Simulation summary

## F at the asymmetric 52.2° grain boundary (3 -4 0)/(2 -11 10) (Σ75) in fcc Rh, lowest configuration found in the search, areal density 3.69 solute atoms/nm²
r2SCAN results
remark: not checked against measurements; the solute changed the boundary's structure
average E_seg per solute atom with respect to the preferred site in bulk Rh, negative if bound: -2.23 eV